Calculated properties

Q: What does r2SCAN+rVV10 with HSE06 band edges give for an interstitial chlorine atom ($\mathrm{Cl_{i}}$) in Ge$_{4}$Se$_{3}$S (P$\bar{1}$, triclinic) (ordered phase of the alloy, optimal growth conditions for incorporation, Cl chemical potential -1.44 eV relative to its elemental reference) (remark: a lower state may be missing; not converged with the cell's size; not checked against measurements)?
A: The E$_{form}$ at the VBM (q = +1) is 0.93 eV, the E$_{form}$ at the VBM (q = 0) is 1.67 eV, the E$_{form}$ at the VBM (q = -1) is 2.12 eV and the defect formation energy E^f for a mid-gap Fermi level is 1.39 eV.

Q: What does HISS give for a substitutional iridium impurity at the aluminum site ($\mathrm{Ir_{Al}}$) in alpha-aluminum oxide (R$\bar{3}$c, rhombohedral) (M$_{tot}$ = 2 μ_B at q = -2, M$_{tot}$ = 1 μ_B at q = -3) (remark: one charge is never the lowest (negative U); the spin is unsure; a lower electronic state was found; such values missed their lab check)?
A: The relaxation energy in charge state -2, from the equilibrium geometry of charge state -3 is 2.65 eV and the relaxation energy in charge state -3, from the equilibrium geometry of charge state -2 is 3.02 eV.

Task: estimate the r2SCAN+rVV10 result for polar o-HfO$_{2}$ with 3.12% of the cations replaced by Ca and 1.56% of the O sites left vacant as compensation ((111)-oriented film at -3% epitaxial strain, biaxial, one Hf$_{31}$CaO$_{63}$ special quasirandom structure, uniform switching through the Pbcm phase, oxygen ions passing through the cation planes) (remark: this method missed its lab check; real films switch at far lower fields).
Answer: theoretical intrinsic coercivity from the steepest slope of the polarization-reversal path, forward 16.8 MV/cm and intrinsic coercive field from the maximum slope of the switching path, backward 20.4 MV/cm

Task: estimate the LAK with a full core hole on r2SCAN geometries result for an O atom (neighbours Ga at 1.82 Å (which has 3 O), Ga at 1.89 Å (4 O), In at 2.22 Å (5 O); 2.98 Å from the defect) at an O vacancy (charge +2; the missing O was bonded to 1 Ga and 2 Zn; nearest metals Ga at 2.5 Å, Zn at 2.8 Å, Zn at 2.9 Å, In at 3.0 Å and Ga at 3.7 Å) in a-InGaZnO$_{4}$ (low density, 4.75 g/cc) (remark: such values missed their lab check; a learned potential made the glass).
Answer: O K-edge XANES onset shift (same atom, with defect minus without) -0.18 eV and O K-edge absorption centroid shift relative to the same atom without the defect 0.03 eV

Task: estimate the PBEsol on rescaled RPBE geometries result for C trapped at a vacancy in Fe (Im-3m) (ferromagnetic, C next to 5 Fe, including the vacancy's formation, C taken from CH4 with release of H2) (remark: not checked against measurements).
Answer: solution energy without ZPE correction 3.54 eV and E$_{sol}$ incl. RPBE ZPE 2.97 eV

Task: estimate the DLPNO-CCSD(T)/CBS//B3LYP-D4 plus ωB97M-V/SMD solvation result for Ge–H bond breaking by F⁻ attack on GeH$_{2}$(SiH$_{3}$)-H in water (cluster model for SiGe) (extra explicit H2O: 3, etchant: 1 mol/L, pathway: direct, no adduct) (remark: this method missed its lab check; ωB97M-V's barriers for Ge and SiGe are far above those from measured etch rates).
Answer: maximum Gibbs energy rise from the reactants or any minimum to a later transition state at 25 °C 194.8 kJ mol⁻¹ and log10 of the pseudo-first-order Eyring rate constant per bond in s⁻¹ at 25 °C and 1 mol/L etchant -21.3

Task: estimate the HSE06 (partly with r2SCAN force constants) + T-matrix and Boltzmann transport result for a substitutional tin impurity at the gallium site ($\mathrm{Sn_{Ga}}$) in α-gallium(III) oxide (R$\bar{3}$c, rhombohedral) (defects of charge +1 at 1 × 10²⁰ cm⁻³, no scattering by free electrons or holes) (remark: the same calculation in r2SCAN missed its lab check on dopants that give free carriers).
Answer: average phonon-defect scattering rate at 1.5 THz due to the mass difference only 0.15 ns⁻¹, average phonon-defect scattering rate at 2 THz due to the mass difference only 0.60 ns⁻¹, average phonon-defect scattering rate at 3 THz due to the mass difference only 7.8 ns⁻¹, average phonon-defect scattering rate at 4 THz due to the mass difference only 30 ns⁻¹, average phonon-defect scattering rate at 6 THz due to the mass difference only 22 ns⁻¹ and average phonon-defect scattering rate at 8 THz due to the mass difference only 22 ns⁻¹

Q: What does rev-vdW-DF2 give for the band of the rock of CH3 bonded to C (mixed with the C-C stretch of CH3 bonded to C; the lower in wavenumber of 2 such; one mode per cell) at the reacting site after the step EtSH → SEt* + H* (EtSH dissociates at a bond to H) on bare ruthenium (0001) substrate (1.0 nm² per periodic cell) (remark: not checked against measurements; the product may have lower forms)?
A: The infrared band strength per cell for out-of-plane polarisation is 4.9 km/mol.